When O6Pb2TiZr [Cm] (-3% (010) biaxial strain) is calculated with MACE-MPA-0 (machine-learned potential) (remark: doubtful), the elastic strain energy is 17.28 meV atom⁻¹ and the average in-plane stress (σ_xx + σ_yy)/2 (tensile > 0) is -6.703 GPa.
When F3Na3O3W [R3] (uniaxial [0001] strain of +2.4%, laterally clamped) is calculated with r2SCAN, the elastic strain energy is 1.686 meV atom⁻¹ and the uniaxial tensile stress (negative in compression) is 1.685 GPa.